Calculated properties

Pt3Sn2Sb4 (space group Pm, no. 6), Cl interstitial defect (Cl_i) by r²SCAN (remark: with the framework broken) => binding energy (BE) of one additional Cl atom -1.18 eV
Zr6C3O2 (space group C2/m), interstitial Cl by r²SCAN => binding energy (BE) of one additional Cl atom 0.26 eV, relaxation volume Ω_rel of an interstitial chlorine atom 13.7 Å³, ΔM_tot of the cell on adding one Cl atom 0.00 μB
Hf6C5 (space group C2/m, no. 12), Cl interstitial defect (Cl_i) by r²SCAN => binding energy (BE) of one additional Cl atom 1.04 eV, relaxation volume Ω_rel of an interstitial chlorine atom 10.4 Å³, ΔM_tot of the cell on adding one Cl atom 0.00 μB
ScHf3N2 (space group P-3m1), interstitial Cl by r²SCAN => binding energy (BE) of one additional Cl atom 0.74 eV, relaxation volume Ω_rel of an interstitial chlorine atom 10.6 Å³, ΔM_tot of the cell on adding one Cl atom 1.2 μB
Ta4AlC3 (space group P63/mmc), interstitial Cl by r²SCAN => binding energy (BE) of one additional Cl atom -1.77 eV, relaxation volume Ω_rel of an interstitial chlorine atom 14.8 Å³, ΔM_tot of the cell on adding one Cl atom 0.00 μB
Hf5Zr2N2 (space group C2/m), interstitial Cl by r²SCAN => binding energy (BE) of one additional Cl atom 0.99 eV, relaxation volume Ω_rel of an interstitial chlorine atom 14.5 Å³, ΔM_tot of the cell on adding one Cl atom 0.00 μB